Computed values

Calculations on Pd3PtSe4S4 (P-1) with DFT-PBEsol yield an E$_{form}$ of -0.3 eV/atom.
Calculations on PbSnSTe (No. 59) with DFT-r2SCAN yield an E$_{form}$ of -0.4 eV/atom.